Computed values

Sr-Cu compound SrCu3 (R-3m, No. 166); GAM; formation enthalpy: 0.17 eV per atom
RuNiP (ruthenium nickel phosphide) (P-62m, No. 189); MACE-MPA-0 (machine-learned potential); Hill shear modulus: 76.28 GPa; E_VRH: 206.4 GPa; c11: 337.4 GPa; c12: 196.9 GPa; c13: 181.7 GPa; c33: 314.7 GPa
Ba-Pt-Ga compound Ba2PtGa (R3m, No. 160); HSE06 hybrid DFT (remark: doubtful); mean magnitude of the group velocity on the Fermi surface: 2.913 10⁵ m/s
Co2AlGe (P4/mmm); optB88-vdW; magnetic moment: 0.30 μB per atom
InAl3P3As (Pmm2), +0.75% biaxial strain in the (001) plane; GFN1-xTB (tight binding); strain-induced change in total energy: 0.617 meV/atom; mean in-plane stress σ_∥ (positive = tensile): 0.579 GPa
GaAlB2P4 (Amm2); SevenNet-l3i5 (machine-learned potential); formation enthalpy: -0.34 eV per atom
BaLaPd2Sb2 (barium lanthanum palladium antimonide) (P-3m1, No. 164); PET-MAD-S 1.6 (machine-learned potential); Hill shear modulus: 28.84 GPa; E_VRH: 75.23 GPa; c11: 124.6 GPa; c12: 67.26 GPa; c13: 35.99 GPa; c33: 78.07 GPa
Pt3S4Se2 (C2/m, No. 12); HSE06+D3(BJ); atomic volume: 18.0 Å^3/atom
Hf-Ti-In compound HfTi2In3 (P-3m1, No. 164); DFT-LDA; DOS within ~0.2 eV of E_F: 0.942 states/eV per atom
InAl2NAs2 (Cm), on the lattice of InAl2NSb2; DFT (PBEsol); DOS within ~0.2 eV of E_F: 0.318 states/eV per atom
Sr-Ni-Li-Ga compound SrNiLiGa (R3m, No. 160); DFT (PBEsol); DOS within ~0.2 eV of E_F: 0.657 states/eV per atom; mean magnitude of the group velocity on the Fermi surface: 4.117 10⁵ m/s
CuPSe (Pmn21); vdW-DF2; atomic volume: 21.0 Å^3/atom